Computed values

[HSE06-D3(BJ)//r2SCAN+rVV10] SiO2 (amorphous, OH coverage 4.1 nm⁻²), reaction O-H* + O-Al(acac)2* → (O)2Al(acac)* + Hacac (later ligand exchange; following O-H* + Al(acac)3 → O-Al(acac)2* + Hacac; the grafted Al is bonded to one O of the surface), periodic cell with a 1.45 nm² cross section (remark: one patch of a glass that a learned potential made): theoretical initial band gap E_g of the thin slab with its surface states = 4.62 eV, pre-reaction HOMO level of the slab relative to E_vac = -6.59 eV, position of the initial slab's lowest empty electronic state relative to E_vac = -1.97 eV, theoretical energy gap of the thin slab including surface states at the reaction's saddle point = 4.59 eV